DFT results

Task: estimate the ωB97X-D3(BJ) result for the transition state of the gas-phase reaction Al(CH3)3 + SiH(NH2)3 → AlH(CH3)2 + Si(CH3)(NH2)3 (singlet path; second reactant: a molecular model of a hydride on nitride; surface modeled: silicon nitride) (remark: another of the model's groups binds in the highest saddle, which may lie too low).
Answer: Al-C distance (breaking bond) 2.44 Å, Al-C Mayer bond order (breaking bond) 0.24, Si-H distance (breaking bond) 1.62 Å, Si-H Mayer bond order (breaking bond) 0.67, Al-H distance (forming bond) 2.14 Å and Al-H Mayer bond order (forming bond) 0.24

Task: estimate the PBE0-D3(BJ) result for gaseous Al(CH2SiMe3)Cl2.
Answer: Al-C distance (centre to ligand) 1.915 Å, Al-Cl distance (centre to ligand) 2.095 Å, intrinsic atomic orbital charge on the central Al 1.05 e and Bader charge on the central Al 2.35 e

Task: estimate the ωB97X-D3(BJ) result for an intermediate of the gas-phase ligand exchange Rh(CH2CHCH2)3 + AlH(CH3)2 → RhH(CH2CHCH2)2 + Al(CH2CHCH2)(CH3)2 (singlet, with both the old and the new bonds).
Answer: Al-C distance (bond that the reaction forms) 2.02 Å and Al-C Mayer bond order (bond that the reaction forms) 0.91

Task: estimate the ωB97X-D3(BJ) result for gaseous AlMe(NH2)2⁺ (doublet, cation of: diamido(methyl)aluminium).
Answer: Al-C distance 1.911 Å, shortest Al-N distance (center to ligand) 1.750 Å, longest Al-N distance (center to ligand) 1.951 Å, smallest C-Al-N angle 117 degrees, largest C-Al-N angle 142 degrees and N-Al-N angle 102 degrees

Q: What does ωB97X-D3(BJ) give for the product complex of the gas-phase ligand exchange In(CH3)3 + AlCl3 → In(CH3)2Cl + Al(CH3)Cl2 (singlet)?
A: The Al-C distance (bond that the reaction forms) is 1.93 Å and the Al-C Mayer bond order (bond that the reaction forms) is 1.13.

Q: What does ωB97X-D3(BJ) give for the gas-phase reaction Al(CH3)3 + Si(OH)(CH3)(OSiH3)2 → Al(OSi(CH3)(OSiH3)2)(CH3)2 + CH4 (second reactant: a molecular model of a silanol beside a methyl; surface modeled: a low-k organosilicate)?
A: The Al-C distance (reacting bond in the first reactant) is 1.96 Å, the Al-C Mayer bond order (reacting bond in the first reactant) is 1.05, the Hirshfeld charge on the Al in the first reactant is 0.59 e, the H-O distance (reacting bond in the second reactant) is 0.96 Å and the H-O Mayer bond order (reacting bond in the second reactant) is 0.93.

Task: estimate the PBE0-D3(BJ) result for gaseous AlEt.
Answer: Al-C distance (centre to ligand) 1.998 Å, intrinsic atomic orbital charge on the central Al 0.43 e and Bader charge on the central Al 0.80 e

Q: What does ωB97X-D3(BJ) give for an intermediate of the gas-phase ligand exchange WH2Cp2 + AlH3 → WH3Cp + AlH2Cp (singlet, with both the reactant and the product bonds)?
A: The Al-C distance (bond that the reaction forms) is 1.96 Å and the Al-C Mayer bond order (bond that the reaction forms) is 1.01.

Q: What does ωB97X-D3(BJ) give for gaseous AlMeI (name: iodo(methyl)aluminium)?
A: The Al-C distance is 1.963 Å, the Al-I distance is 2.480 Å and the C-Al-I angle is 116 degrees.

Q: What does ωB97X-D3(BJ) give for the reactant complex of the gas-phase ligand exchange Al(C2H5)3 + SiH2Cl2 → Al(C2H5)2Cl + SiH2ClCH2CH3 (singlet)?
A: The Al-C distance (bond that the reaction breaks) is 1.97 Å, the Al-C Mayer bond order (bond that the reaction breaks) is 1.00, the Si-Cl distance (bond that the reaction breaks) is 2.07 Å, the Si-Cl Mayer bond order (bond that the reaction breaks) is 1.03, the Al-Cl distance (bond that the reaction forms) is 2.65 Å and the Al-Cl Mayer bond order (bond that the reaction forms) is 0.24.

Task: estimate the ωB97X-D3(BJ) result for the reactant complex of the gas-phase ligand exchange RhCp(CO)2 + AlH3 → RhH(CO)2 + AlH2Cp (spin multiplicity 1).
Answer: Al-C distance (bond that the reaction forms) 3.14 Å and Al-C Mayer bond order (bond that the reaction forms) 0.06

Task: estimate the ωB97X-D3(BJ) result for the ligand redistribution Al(C₂H₅)₃(g) + Al(CH₃)₃(g) → Al(C₂H₅)₂(CH₃)(g) + Al(C₂H₅)(CH₃)₂(g).
Answer: Al-C distance (new bond in the first product) 1.96 Å, Al-C Mayer bond order (new bond in the first product) 1.08, Hirshfeld charge on the Al in the first product 0.58 e, Al-C distance (new bond in the second product) 1.96 Å, Al-C Mayer bond order (new bond in the second product) 1.01 and Hirshfeld charge on the Al in the second product 0.58 e